Calculated properties

r2SCAN on r2SCAN+rVV10 geometries gives a surface O atom (bonded to 2 Hf, and to Si of the adsorbate; 0.2 Å below the adsorbate-free surface's top heavy atom; one of 2 alike) beside intact adsorbed Si2Cl6 on clean (001)-oriented monoclinic HfO2 surface (coverage 0.95 per nm²) (remark: the surface is metastable, as it has a lower form; at best metastable, as a reacted form is lower) a ground-state partial charge on O from Bader analysis of -1.47 e, a Bader charge on O in the core-hole state, including the charge of the hole of -0.89 e and a full span of initial-state O 1s XPS shifts within the set of like atoms (highest − lowest) of 0.24 eV.
r2SCAN on r2SCAN+rVV10 geometries gives an O atom (bonded to C and Si, and to Ti of the surface) of intact adsorbed SiMe3(OMe) on bare anatase TiO2(101) (coverage 0.86 per nm²) a ground-state partial charge on O from Bader analysis of -1.36 e, a Bader charge on O in the core-hole state, including the charge of the hole of -0.80 e and a gain in QTAIM electron population of the adsorbate due to the core hole (exaggerates the charge transfer) of 0.12.